DFT results

Crystal, System, Method, Remark, Thermodynamic charge transition level ε(+2/+1) referenced to the GaN valence band maximum [eV], Thermodynamic charge transition level ε(+1/0) referenced to the GaN valence band maximum [eV]
nitrogen-vacancy–hydrogen complex near the interface of SiO2-capped polar GaN, "1.3 Å into the GaN from interface 1, the Ga face, (0001), of GaN against SiO2", r2SCAN, one site in one model; a metastable level in HSE06; includes a wider rearrangement of the stack; its depth differs with its charge; the same calculation in HSE06 missed its lab check, 1.97, 0.80